crystal  symmetry  case  theory  remark  result  experiment
CuPtAsS2  No. 36  mobile holes (h⁺)  HSE06+SOC  -  highest power factor over relaxation time (300 K) 3.4 ×10¹⁰ W/(m K² s); highest power factor over relaxation time (600 K) 11 ×10¹⁰ W/(m K² s); highest power factor over relaxation time (900 K) 24 ×10¹⁰ W/(m K² s)  -
RhSbO4  No. 109  -  r²SCAN+SOC  The undoped crystal's own electrons and holes change the coefficient by 10 μV/K or more up to 10¹⁸ per cm³ at 600 K and up to 10²⁰ at 900 K, and the second set's often at heavier doping and lower temperature too. Those values, of which some even have their sign reversed, hang on the gap, and on giving electrons and holes the same relaxation time. r2SCAN usually makes a gap too narrow. HSE06 gives these bands a gap of 1.98 eV  undoped Seebeck coefficient (600 K) -530 μV/K; undoped Seebeck coefficient (900 K) -384 μV/K  -
isokite (CaMg(PO4)F)  -  -  HSE06  -  electronic permittivity 2.56; refractive index 1.60; birefringence 0.029; reflectance below the gap 0.053; electronic polarisability 7.42 Å³ per formula unit  refractive index 1.594 (isokite, at 589 nm, monoclinic)
HgCdTe2  No. 160  conduction electrons  HSE06+SOC  -  highest power factor over relaxation time (300 K) 0.68 ×10¹⁰ W/(m K² s); highest power factor over relaxation time (600 K) 2.0 ×10¹⁰ W/(m K² s); highest power factor over relaxation time (900 K) 3.8 ×10¹⁰ W/(m K² s)  -
orthorhombic TmFeO3  -  at 300 K  r²SCAN+U  -  lattice thermal conductivity 5.0 W/(m K); isotopically pure lattice thermal conductivity 5.0 W/(m K); lattice thermal conductivity in 100 nm grains 3.3 W/(m K); lattice thermal diffusivity 1.7 mm²/s; isochoric heat capacity 2.99 MJ/(m³ K); heat capacity weighted anharmonic linewidth percent of frequency 2.6  -
AgCuGa2Se4  No. 82  mobile holes (h⁺)  HSE06+SOC  -  highest power factor over relaxation time (with a coefficient of at least 100 microvolt per K, 300 K) 7.4 ×10¹⁰ W/(m K² s)  -
Ba3MnRu2O9  No. 164  at 600 K  r²SCAN+U  -  frequency below which heat is carried (50%) 64 cm-1; frequency below which heat is carried (90%) 190 cm-1  -
CoInF5  C2/c  -  r²SCAN+U  -  mean phonon frequency (Co) 229 cm-1; mean phonon frequency (In) 179 cm-1; mean phonon frequency (F) 283 cm-1  -
orthorhombic Nd2TiO5  -  at 300 K  r2SCAN  -  frequency below which heat is carried (50%) 49 cm-1; frequency below which heat is carried (90%) 162 cm-1  -
Ca3SbAs  No. 59  -  r²SCAN+SOC  The undoped crystal's own electrons and holes change the coefficient by 10 μV/K or more up to 10¹⁸ per cm³ at 900 K, and the second set's often at heavier doping and lower temperature too. Those values hang on the gap, and on giving electrons and holes the same relaxation time. r2SCAN usually makes a gap too narrow. HSE06 gives these bands a gap of 1.19 eV  undoped conductivity over relaxation time (a, 600 K) 0.00026 ×10¹⁸ per Ω m s; undoped conductivity over relaxation time (a, 900 K) 0.013 ×10¹⁸ per Ω m s; undoped conductivity over relaxation time (b, 600 K) 0.00038 ×10¹⁸ per Ω m s; undoped conductivity over relaxation time (b, 900 K) 0.017 ×10¹⁸ per Ω m s; undoped conductivity over relaxation time (c, 600 K) 0.00023 ×10¹⁸ per Ω m s; undoped conductivity over relaxation time (c, 900 K) 0.013 ×10¹⁸ per Ω m s  -
Ca5MgS6  No. 12  -  r2SCAN  -  vibrational free energy (50 K) 38 meV/atom; vibrational free energy (100 K) 35 meV/atom; vibrational free energy (200 K) 22 meV/atom; vibrational free energy (298 K) -3 meV/atom; vibrational free energy (600 K) -119 meV/atom; vibrational free energy (1000 K) -331 meV/atom  -
Cu2ZnSiTe3S  No. 8  -  r2SCAN  -  electronic permittivity 9.95; ionic permittivity 2.16; refractive index 3.15; birefringence 0.187; reflectance below the gap 0.269; electronic polarisability 34.6 Å³ per formula unit  -
NaNd(SO4)2  No. 2  -  r2SCAN  -  rms displacement along one axis at 298 K (Na) 0.149 Å; rms displacement along one axis at 298 K (Nd) 0.076 Å; rms displacement along one axis at 298 K (S) 0.082 Å; rms displacement along one axis at 298 K (O) 0.111 Å  -
Fe2TiO5  Cmcm  -  r²SCAN+U and HSE06  -  electronic permittivity 5.16; ionic permittivity 17.2; refractive index 2.27; birefringence 0.044; reflectance below the gap 0.151; electronic polarisability 12.7 Å³ per formula unit  refractive index 2.39 (pseudobrookite, at 589 nm)
Sr6Sc2Al4O15  No. 5  -  r2SCAN  -  strongest infrared line 328 cm-1; strongest infrared line's intensity 1659 km/mol; total infrared intensity 19904 km/mol; highest polar longitudinal frequency 962 cm-1  -
In2GeTe4  I-4  -  r²SCAN+rVV10  -  energy above hull 111 meV/atom; cohesive energy 2.98 eV/atom; density 5.33 g/cm³; formation energy with spin-orbit coupling -0.212 eV/atom  -